{"formula": "Ce2SbS5Br", "sg": "P2_1/c, #14", "xc": "r²SCAN", "nearest neighbours (S–S) [Å]": 2.08, "nearest neighbours (Sb–S) [Å]": 2.41, "nearest neighbours (Ce–S) [Å]": 2.94, "nearest neighbours (Ce–Br) [Å]": 3.07}
{"formula": "La3Ga5TaO14", "sg": "P321", "xc": "r²SCAN", "nearest neighbours (Ga–O) [Å]": 1.81, "nearest neighbours (Ta–O) [Å]": 2.02, "nearest neighbours (La–O) [Å]": 2.44}
{"formula": "CsMoHP2O9", "sg": "P21/c", "xc": "r²SCAN", "nearest neighbours (H–O) [Å]": 1.02, "nearest neighbours (P–O) [Å]": 1.49, "nearest neighbours (Mo–O) [Å]": 1.70, "nearest neighbours (Cs–O) [Å]": 3.13}
{"formula": "Ca2Rh2Ga3", "sg": "C2/m, #12", "xc": "r²SCAN", "nearest neighbours (Rh–Ga) [Å]": 2.49, "nearest neighbours (Ca–Rh) [Å]": 2.89}
{"formula": "TlCaYCl6", "sg": "P-31c, #163", "xc": "r2SCAN+rVV10", "nearest neighbours (Y–Cl) [Å]": 2.64, "nearest neighbours (Ca–Cl) [Å]": 2.73, "nearest neighbours (Tl–Cl) [Å]": 3.17}
{"formula": "La6Sn2CN", "sg": "Fm-3m, #225", "xc": "r²SCAN", "nearest neighbours (La–N) [Å]": 2.57, "nearest neighbours (La–C) [Å]": 2.59, "nearest neighbours (La–Sn) [Å]": 3.65}
{"formula": "K9Fe2O7", "sg": "P2_13, #198", "xc": "r2SCAN+U", "nearest neighbours (Fe–O) [Å]": 1.88, "nearest neighbours (K–O) [Å]": 2.63}
{"formula": "TiPd5In4", "sg": "P4/mmm, #123", "xc": "r²SCAN", "nearest neighbours (Ti–Pd) [Å]": 2.70, "nearest neighbours (Pd–In) [Å]": 2.81}
{"formula": "HfZrW4", "sg": "F-43m, #216", "xc": "r²SCAN", "nearest neighbours (W–W) [Å]": 2.69, "nearest neighbours (Hf–W) [Å]": 3.15, "nearest neighbours (Zr–W) [Å]": 3.15}
{"formula": "Li2CeI8", "sg": "C2/m, #12", "xc": "r2SCAN+rVV10", "nearest neighbours (Li–I) [Å]": 2.74, "nearest neighbours (I–I) [Å]": 2.78, "nearest neighbours (Ce–I) [Å]": 2.99}
{"formula": "TiTa2Be9", "sg": "R-3m, #166", "xc": "r²SCAN", "nearest neighbours (Be–Be) [Å]": 2.16, "nearest neighbours (Ta–Be) [Å]": 2.59, "nearest neighbours (Ti–Be) [Å]": 2.62}
{"formula": "Y3Ga3Cr2O12", "sg": "Ia-3d", "xc": "r2SCAN+U", "nearest neighbours (Ga–O) [Å]": 1.84, "nearest neighbours (Cr–O) [Å]": 2.00, "nearest neighbours (Y–O) [Å]": 2.34}
{"formula": "BaZrBr6", "sg": "C2/m", "xc": "r2SCAN+rVV10", "nearest neighbours (Zr–Br) [Å]": 2.60, "nearest neighbours (Ba–Br) [Å]": 3.21}
{"formula": "Cs3Dy2US6", "sg": "C2/m, #12", "xc": "r2SCAN+rVV10", "nearest neighbours (Dy–S) [Å]": 2.77, "nearest neighbours (U–S) [Å]": 2.83, "nearest neighbours (Cs–S) [Å]": 3.44}
{"formula": "Ca3Au2In3", "sg": "P-62m, #189", "xc": "r²SCAN", "nearest neighbours (Au–In) [Å]": 3.05, "nearest neighbours (Ca–Au) [Å]": 3.05}
{"formula": "Ge3AsP2", "sg": "C2/m, #12", "xc": "r2SCAN+rVV10", "nearest neighbours (Ge–P) [Å]": 2.34, "nearest neighbours (Ge–As) [Å]": 2.44}
{"formula": "RbSrPuBr6", "sg": "P-31c, #163", "xc": "r2SCAN+rVV10", "nearest neighbours (Pu–Br) [Å]": 2.88, "nearest neighbours (Sr–Br) [Å]": 3.04, "nearest neighbours (Rb–Br) [Å]": 3.38}
{"formula": "FrTl2IF2", "sg": "P2_1/m, #11", "xc": "r2SCAN+rVV10", "nearest neighbours (Tl–F) [Å]": 2.41, "nearest neighbours (Fr–F) [Å]": 2.98, "nearest neighbours (Tl–I) [Å]": 3.38}
{"formula": "V4ZnAlC2", "sg": "P-6m2, #187", "xc": "r²SCAN", "nearest neighbours (V–C) [Å]": 1.99, "nearest neighbours (V–Al) [Å]": 2.73, "nearest neighbours (V–Zn) [Å]": 2.73}
{"formula": "Cs2SrCuCl6", "sg": "I4/mmm, #139", "xc": "r2SCAN+rVV10", "nearest neighbours (Cu–Cl) [Å]": 2.31, "nearest neighbours (Sr–Cl) [Å]": 2.79, "nearest neighbours (Cs–Cl) [Å]": 3.63}
{"formula": "LaCo2Ga", "sg": "R-3m, #166", "xc": "r²SCAN", "nearest neighbours (Co–Ga) [Å]": 2.43, "nearest neighbours (La–Co) [Å]": 2.75}
{"formula": "YTiIrO6", "sg": "C2/c, #15", "xc": "r²SCAN", "nearest neighbours (Ir–O) [Å]": 1.91, "nearest neighbours (Ti–O) [Å]": 1.92, "nearest neighbours (Y–O) [Å]": 2.27}
{"formula": "C11H12CuMoN2O9P2", "sg": "P-1, #2", "xc": "r2SCAN+rVV10", "nearest neighbours (H–O) [Å]": 0.98, "nearest neighbours (H–C) [Å]": 1.08, "nearest neighbours (N–C) [Å]": 1.33, "nearest neighbours (P–O) [Å]": 1.49, "nearest neighbours (Mo–O) [Å]": 1.69, "nearest neighbours (Cu–O) [Å]": 1.93}
{"formula": "C22H14Br2O2", "sg": "P-1, #2", "xc": "r2SCAN+rVV10", "nearest neighbours (C–H) [Å]": 1.08, "nearest neighbours (C–O) [Å]": 1.22, "nearest neighbours (C–C) [Å]": 1.33, "nearest neighbours (C–Br) [Å]": 1.91}